Computed values

When Si substituting for Se in Ge4SeS3 (P-1) (ordered phase of the alloy) is calculated with r2SCAN+rVV10, the distance from the Si atom to its nearest neighbour, Ge (charge 0) is 2.46 Å, the displacement of the Si atom from the lattice site (charge 0) is 0.25 Å, the distance from the Si atom to its nearest neighbour, Ge (charge -2) is 2.45 Å and the displacement of the Si atom from the lattice site (charge -2) is 0.06 Å.